According to r2SCAN shifted to the HSE06 gap, tetragonal NaBH4 [P4_2/nmc] has an index of refraction at 589 nm for light polarized perpendicular to the c-axis of 1.59 and an index of refraction along c at a wavelength of 589 nm of 1.58. As measured, NaBH4 (Fm-3m) has a refractive index of 1.542 (at 589 nm, 298 K). As measured, NaBH4 (cubic, Fm-3m) has a refractive index of 1.542 (at 589 nm).